r2SCAN+rVV10//rev-vdW-DF2 run on surface reaction C2H5_ads → CH3_ads + CH2_ads at the Co/Si-terminated (110) surface of CoSi2 (remark: the same calculation in rev-vdW-DF2 missed its lab check) finished: transition-state energy relative to the adsorbed reactant = 1.42 eV
rev-vdW-DF2 run on decomposition of AlCl3* to AlCl2* + Cl* over aluminum-terminated Al3Ti(110) with preadsorbed bromine (8.6 atoms/nm²), slab cell with a surface area of 1.4 nm² (remark: this method missed its lab check on clean surfaces' barriers; the surface itself rearranges; the layer has a lower arrangement that the search missed; the layer rearranges into a higher form than its reference, and a lower one may exist; may include a further rebuilding of the surface; only an estimate, as no saddle converged) finished: transition-state energy relative to the adsorbed reactant = 1.08 eV